Calculated properties

Ta3W4 in I4/mmm, neutral Ta vacancy (8-fold site), 35-atom cell by HSE06 -> density of states within about 0.4 eV of the Fermi level 0.569 states/eV per atom
zirconium palladium aluminum germanide Zr3PdAl3Ge2 in P31m by r2SCAN -> density of states within about 0.4 eV of the Fermi level 0.605 states/eV per atom